Calculated properties

At the LDA level, tetragonal aluminium niobate (#115) shows an enthalpy of formation of -3.10 eV per atom.
According to PBE, monoclinic Ge8SSe7 (#6) (remark: doubtful: it includes the strain energy of another functional's geometry) has an enthalpy of formation of -0.25 eV per atom.